When Heusler AlHfNi2 (Fm-3m, #225) is calculated with r²SCAN, the density is 9.72 g/cm^3, the formation energy ΔEcp relative to the most competing phases is 17 meV/atom, the atomization energy per atom is 5.45 eV/atom and the N(EF) is 0.67 per eV per atom.
When Ba2Pt2ZnIn (P-4m2) is calculated with r²SCAN, the density is 8.77 g/cm^3, the atomization energy per atom is 3.92 eV/atom and the N(EF) is 0.389 per eV per atom.